First-principles data

At the r2SCAN on r2SCAN+rVV10 geometries level, a free-standing (-111) film of 6 cation layers cut from monoclinic (P21/c) HfO2 (bare, doped with 1 Zr for Hf per 44 Å² cell, dopants in the second cation layer) (remark: not checked against measurements) shows a solution energy (taking up monoclinic ZrO2 and giving off monoclinic HfO2) of 0.007 eV per Zr and a doping-induced shift of the dopant-side vacuum level relative to the far-side vacuum level of -0.03 eV.